Calculated properties

Task: estimate the rev-vdW-DF2 result for *CCHCHCHCC → *CCCHCHCC + *H over Mo(321) (remark: not checked against measurements).
Answer: ΔE_rxn (species adsorbed separately) -0.13 eV

Task: estimate the r2SCAN+rVV10//rev-vdW-DF2 result for *SiOH → *OH + *Si over Ru(10-15) (remark: not checked against measurements).
Answer: ΔE_rxn (species adsorbed separately) -0.03 eV